compound, symmetry, system, method, remark, result, experiment
Pb2SnSSe2, "P3m1, no. 156", "(11-20)-oriented surface, film thickness 8.6 Å", LAK, doubtful: it includes the strain energy of another functional's geometry, surface energy 0.14 J/m², -
ScInO3, "R3c, no. 161", -, PBEsol, -, elastic constant C33 230.2 GPa; elastic constant C44 71.50 GPa; Poisson's ratio (Hill average) 0.322; longitudinal speed of sound in a polycrystal 6.886 km/s; transverse speed of sound in a polycrystal 3.526 km/s; elastic Debye temperature 512.1 K, -
ZrTi3O8, "I-42m, no. 121", -, PBEsol, -, mean electronic relative permittivity 7.179; long-wavelength refractive index (mean over directions) 2.679; birefringence (extraordinary less ordinary index) -0.346, -
Zn2In2Se3S, "P4/mmm, no. 123", -, PBEsol, -, transverse speed of sound in a polycrystal 2.323 km/s; elastic Debye temperature 281.4 K, -
RuNiGe2, Pmn21, "Ir substituting for Ru, 1 in 8", PBEsol, -, substitution energy 0.06 eV, -
ScInN2, "R-3m, no. 166", "(10-10)-oriented surface, film thickness 5.6 Å", optB86b-vdW, doubtful: it includes the strain energy of another functional's geometry, surface energy 2.72 J/m², -
strontium diazenide, "I4/mmm, no. 139", "(110)-oriented surface, film thickness 13.6 Å", PBEsol, doubtful: it includes the strain energy of another functional's geometry, surface energy 0.44 J/m², -
CoPd, "R-3m, no. 166", "(11-20)-oriented surface, film thickness 9.4 Å", PBE, -, magnetic moment 1.12 μB per atom, -
niobium oxide phosphate, "P4/nmm, no. 129", -, PBE, -, calculated widest gap near the Fermi level 3.298 eV; calculated gap between filled and empty levels 3.298 eV, -
V4Co4Sn3Si, P-43m, -, PBE, -, highest zone-centre vibration of the computed cell 326.5 cm⁻¹; energy of mixing from VCoSi and VCoSn in the F-43m structure 29.85 meV/atom, -
GeSiO4, "Cmmm, no. 65", -, HSE06, -, calculated smallest direct gap 4.952 eV, -
magnesia, "I4/mmm, no. 139", "N(O), -1.2% biaxial strain in the (001) plane, 1/16 doping", PBE, -, substitution energy 6.02 eV, -
α-PbO2-type titania, -, "(100)-oriented surface, film thickness 9.1 Å", Buckingham (force field), -, surface energy 2.42 J/m², "TiO2 (rutile, P42/mnm): mean surface energy 2.2 J/m² (surface enthalpy)"
alpha-quartz silicon dioxide, -, "(0001)-oriented surface, film thickness 9.1 Å", MS2, -, electron affinity 4.25 eV, SiO2 (amorphous): electron affinity 0.9 eV (298 K)
Mo5As4, "I4/m, no. 87", "V(Mo)^0 (12-fold site), supercell of 27 atoms, under molybdenum-rich conditions", PET-MAD-S 1.6 (machine-learned potential), -, formation energy 1.71 eV, -
rutile stannic oxide, "P42/mnm, no. 136", "(100)-oriented surface, film thickness 11.9 Å", PW91, doubtful: it includes the strain energy of another functional's geometry, surface energy 1.09 J/m², -
1T-SnSe2, P-3m1, "sheet, 2 layers", SevenNet-l3i5+D3(BJ) (machine-learned potential), -, cleavage energy 0.34 J/m², -
HfSTe, "P3m1, no. 156", -, rSCAN, -, density of states within about 0.2 eV of the Fermi level 0.155 states/eV per atom; mean Fermi velocity 3.566 10⁵ m/s, -
TaNbO5, "P2/m, no. 10", "P(O) (next to 2 Nb), 1 in every 20 substituted", r²SCAN, doubtful: it includes the strain energy of another functional's geometry, substitution energy 7.02 eV, -
BaZnO2, P3121, "(10-10) surface, 17.0 Å film", PBEsol, -, surface energy 0.90 J/m², -
CdHg2ZnS4, "Cm, no. 8", "(010)-oriented surface, film thickness 4.1 Å", MACE-MPA-0 (machine-learned potential), -, surface energy 0.18 J/m², -
manganese phosphorus trisulfide, "C2/m, no. 12", "H(i)^0, 30-atom supercell", rev-vdW-DF2, -, largest shift of a host atom 0.326 Å, -
BiSbTe3, -, "V(Sb)^0 in a sheet, 20-atom supercell", SCAN, "doubtful: the moment doesn't fit the electron count, so bands are partly filled on this k-mesh", net spin moment of the cell 0.778 μB; largest spin moment on one atom 0.081 μB, -
Zr2NbC2N, "P-3m1, no. 164", "Ta(Nb), 1 in every 4 substituted", r²SCAN, -, substitution energy -0.13 eV, -